compound	space group	case	functional	remark	result
Zn₃YP₃	P6₃/mmc	-	DFT (r2SCAN)	-	heat of formation -0.8 eV atom⁻¹
(131)-oriented Nb₂TiC₂ surface	C2/c	-	DFT (r2SCAN)	-	surface energy σ 2.1 J/m2
La₃BaSe₄	P6₃/mmc	-	r2SCAN+rVV10	-	B_0 65 GPa
(011)-oriented CuZr₃S surface	Cmcm	-	DFT (r2SCAN)	-	surface energy σ 1.6 J/m2
Pd₄S	P4̄2₁c	-	DFT (r2SCAN)	-	B_0 157 GPa
(010)-oriented WTi surface	Cmmm	slab: large	BEEF-vdW, on RPBE's structures	-	N adsorption energy (BEEF-vdW) -2.69 eV; O adsorption energy (BEEF-vdW) -2.57 eV; BEEF-vdW adsorption energy of N relative to that of O -0.13 eV
In₂AsP	P4̄m2	-	r2SCAN+rVV10	-	volume 27 Å³/atom
CuPd₃Er₄	Pmm2	-	DFT (r2SCAN)	-	heat of formation -0.8 eV atom⁻¹
VY₂O₅	Pnma	-	hybrid DFT (HSE06)	-	magnetic moment 0.0 μB per atom
KZr2Te6	Immm	-	r2SCAN+rVV10	-	magnetic moment 0.0 μB per atom
Fe₇Mn₆	I4/mmm	-	DFT (r2SCAN)	-	heat of formation 0.0 eV atom⁻¹
(001)-oriented TiScAs surface	P4/nmm	-	DFT (r2SCAN)	-	WF 2.3 eV
Ni₅GeAs	P6₃cm	slab: large	DFT (r2SCAN)	-	r²SCAN adsorption energy of H -0.84 eV; r²SCAN adsorption energy of N -0.64 eV; r²SCAN adsorption energy difference ΔE_H* − ΔE_N* -0.205 eV
Ce3Cu4Si4	Immm	-	DFT (r2SCAN)	-	heat of formation -0.6 eV atom⁻¹
Al₂Zn₅S₈	I4̄m2	-	hybrid DFT (HSE06)	-	calculated E_gap 3.6 eV
(001)-oriented ZrBa₄O₆ surface	I4/mmm	-	the study of adsorption in HSE06 (starting from r2SCAN's structures)	-	fluorine adsorption energy calculated with the HSE06 hybrid functional 0.46 eV
Ni4PdPt3	P4/mmm	-	DFT (r2SCAN)	-	modulus of elasticity in shear 93 GPa; Young's modulus 246 GPa
Gd₃NCl₆	P1̄	-	DFT (r2SCAN)	-	volume 24 Å³/atom
(101̄2)-oriented ZnEuGe surface	P6₃/mmc	-	DFT (r2SCAN)	on (10−12), N next to Eu, H to Eu and Ge	dissociation barrier of adsorbed NH₃ (r2SCAN) 0.90 eV; kinetic barrier to dissociative adsorption of NH₃ gas with the r2SCAN meta-GGA 0.06 eV; r2SCAN transition-state energy for NH₃ dissociation 0.055 eV
(100)-oriented Ni₇Ta₃ surface	P1̄	ISPIN = 1	DFT (r2SCAN)	-	surface energy σ 2.8 J/m2
VZrN	P4/nmm	-	DFT (r2SCAN)	-	heat of formation -1.4 eV atom⁻¹
BiSmS₃	Pnma	-	r2SCAN+rVV10	-	volume 24 Å³/atom
CdCu₂GeSe₂S₂	C2	Cr replacing Ge (Cr_Ge)	r2SCAN, against HSE06's band edges	-	acceptor level position above E_v 1.07 eV; deepest defect level measured from the nearest band edge 0.13 eV
Ti₂HfO₆	P4₂/mnm	-	DFT (r2SCAN)	-	volume 11 Å³/atom
rhombohedral Sb₂Te₃	-	-	r2SCAN+D4	-	calculated E_g (freestanding monolayer) 0.92 eV
(001)-oriented Ge₁₅TcTe₈Se₈ surface	P1	-	DFT (r2SCAN)	may be polar	surface energy σ 0.3 J/m2
Y3SnSe2	C2/m	(131) surface	DFT (r2SCAN)	on (131), N next to Y, H to Sn and Y	kinetic barrier to dissociative adsorption of NH₃ gas with the r2SCAN meta-GGA 0.16 eV; dissociation barrier of adsorbed NH₃ (r2SCAN) 1.22 eV; r2SCAN transition-state energy for NH₃ dissociation 0.163 eV; E_FS(NH₃ dissociation, adjacent fragments, r²SCAN) -0.45 eV
L12 Pt₃Zr	-	-	DFT (r2SCAN)	-	magnetic moment 0.0 μB per atom
Ni₄Co₄Fe	I4/mmm	-	DFT (r2SCAN)	-	mean energy for a set of vacant lattice sites 1.69 eV
Al₂Mg₂Se₄S	P3̄m1	-	hybrid DFT (HSE06)	-	calculated minimum direct band gap 2.40 eV
SnAl₁₈In₁₇P₃₆	Pm	-	r2SCANh	-	heat of formation -0.5 eV atom⁻¹
GaLa₇Rb₂₄Sb₁₆O₄₈	P3̄m1	-	DFT (r2SCAN)	-	heat of formation -2.1 eV atom⁻¹